ordered Rb<sub>0.5</sub>Li<sub>0.5</sub>CeS<sub>2</sub> (#63) (absolute temperature 300 K) was studied in r2SCAN+rVV10, where its lattice thermal conductivity (a) equals 3.9 W/(m K), its lattice thermal conductivity (b) equals 2.0 W/(m K) and its lattice thermal conductivity (c) equals 2.2 W/(m K).
Within r2SCAN+U, LaMnO4 (I41/amd) (at 300 K) is found to have a lattice thermal conductivity of 8.0 W/(m K), an isotopically pure lattice thermal conductivity of 8.0 W/(m K), a lattice thermal conductivity in 100 nm grains of 5.5 W/(m K), a lattice thermal diffusivity of 3.8 mm²/s, an isochoric heat capacity of 2.14 MJ/(m³ K) and a heat capacity weighted anharmonic linewidth percent of frequency of 1.8.
Mn<sub>4</sub>SiO<sub>7</sub> (#173) (absolute temperature 600 K) was studied in r2SCAN+U, where its lattice thermal conductivity equals 2.4 W/(m K), its isotopically pure lattice thermal conductivity equals 2.4 W/(m K), its lattice thermal conductivity in 100 nm grains equals 2.1 W/(m K), its lattice thermal diffusivity equals 0.71 mm²/s, its isochoric heat capacity equals 3.35 MJ/(m³ K) and its heat capacity weighted anharmonic linewidth percent of frequency equals 5.7.
Within r2SCAN, La2NSeF (C2/m) (at 600 K) is found to have a lattice thermal conductivity of 1.7 W/(m K), an isotopically pure lattice thermal conductivity of 1.8 W/(m K), a lattice thermal conductivity in 100 nm grains of 1.5 W/(m K), a lattice thermal diffusivity of 0.96 mm²/s, an isochoric heat capacity of 1.82 MJ/(m³ K) and a heat capacity weighted anharmonic linewidth percent of frequency of 4.9.
Li<sub>3</sub>Al(BO<sub>3</sub>)<sub>2</sub> (#2) (absolute temperature 600 K) was studied in r2SCAN, where its lattice thermal conductivity (a) equals 3.8 W/(m K), its lattice thermal conductivity (b) equals 2.1 W/(m K) and its lattice thermal conductivity (c) equals 2.5 W/(m K).
Within r2SCAN, NaNd<sub>2</sub>IrO<sub>6</sub> (#14) (absolute temperature 300 K) is found to have a lattice thermal conductivity (a) of 2.8 W/(m K), a lattice thermal conductivity (b) of 3.3 W/(m K) and a lattice thermal conductivity (c) of 2.9 W/(m K).
MnIn<sub>2</sub>F<sub>8</sub> (#12) (absolute temperature 300 K) was studied in r2SCAN+U, where its lattice thermal conductivity equals 2.5 W/(m K), its isotopically pure lattice thermal conductivity equals 2.5 W/(m K), its lattice thermal conductivity in 100 nm grains equals 2.2 W/(m K), its lattice thermal diffusivity equals 0.94 mm²/s, its isochoric heat capacity equals 2.65 MJ/(m³ K) and its heat capacity weighted anharmonic linewidth percent of frequency equals 5.4.
Within r2SCAN, Sm<sub>2</sub>TiO<sub>5</sub> (#62) (absolute temperature 600 K) is found to have a lattice thermal conductivity of 3.6 W/(m K), an isotopically pure lattice thermal conductivity of 3.6 W/(m K), a lattice thermal conductivity in 100 nm grains of 2.6 W/(m K), a lattice thermal diffusivity of 1.3 mm²/s, an isochoric heat capacity of 2.71 MJ/(m³ K) and a heat capacity weighted anharmonic linewidth percent of frequency of 4.8.